Simulation summary

Calculations on CH3CNC adsorbed on Rh(111) with r2SCAN+rVV10//rev-vdW-DF2 (remark: the same calculation in rev-vdW-DF2 missed its lab check; the slab's lower magnetic state isn't used) yield a formation energy relative to CH4(g), NH3(g) and H2(g) of 4.11 eV.

Calculations on the MoBr/Mo(321) adsorption system with rev-vdW-DF2 (remark: this method missed its lab check; some starts fell apart, so it may be short-lived) yield a formation energy with Mo(s), HBr(g) and H2(g) as reference states of -2.03 eV.

Calculations on CH3C(C)CH adsorbed on Ru(0001) precovered with 2.0 CN per nm² (1.02 nm² cell) with rev-vdW-DF2 (remark: this method missed its lab check on clean surfaces) yield a formation energy referenced to gas-phase CH4 and H2 of 2.91 eV and a weakening of adsorption relative to the clean surface (positive if weaker) of 0.01 eV.

Calculations on an interstitial H2O (molecular or as 2 OH) in low-density amorphous InGaZnO4 (ρ = 5.24 g/cm³) (at a site beside a void where it rests at charge 0 as two hydroxyls, with O bonded to Ga at 1.89 Å, In at 2.20 Å, and O bonded to Zn at 2.11 Å, Zn at 2.12 Å, In at 2.28 Å, Fermi level at the conduction band minimum, against water vapour) with HSE06 (relaxed in HSE06) (remark: a learned potential made the glass; not checked against measurements, and a related check on crystals missed; without dispersion; one site in one model; includes a lasting rearrangement of the glass) yield a charged-state formation energy (q = 0) of -1.24 eV.